DFT results

Compound  Symmetry  System  Method  Remark  Result  experimental value
TlOsBr6  No. 166  +1.5% uniaxial strain along [11-20]  MS2  -  maximum site-projected spin moment 1.872 Bohr magnetons  -
Bi8Te3  R-3m  -  hybrid DFT (HSE06)  -  calculated band gap 0.00 eV  -
dolomite (MgCaC2O6)  -  +1.6% uniaxial strain along [11-20]  DFT (PBEsol)  -  lowest optical phonon frequency at Γ (imaginary shown as negative) 146.8 cm^-1; direction-averaged optical dielectric constant 2.819; static refractive index n(0) averaged over directions 1.679  unstrained MgCaC2O6 (dolomite, R-3): refractive index = 1.626 (single crystal, at 589 nm, mean of the principal indices)
Cr2Hf3C2N3  No. 107  -  PET-OMat-S (machine-learned potential)  -  K0 232 GPa  -
CrPd12  Im-3  -  DFT (r2SCAN)  not the ground state; without LO-TO splitting  highest Γ-point phonon frequency 229 cm^-1  -
C10H6Cl2AuI4N2  No. 2  -  r2SCAN+D3(BJ)  -  mean atomic volume 17.8 Å3/atom  -
VTi3S3Se5  No. 156  -1.5% uniaxial strain along [1-100]  BEEF-vdW  -  magnetic moment per atom 0.07 μ_B/atom  -
SrMnTeO6  P312  -  DFT (r2SCAN)  -  lowest optical phonon frequency at Γ (imaginary shown as negative) 127.1 cm^-1  -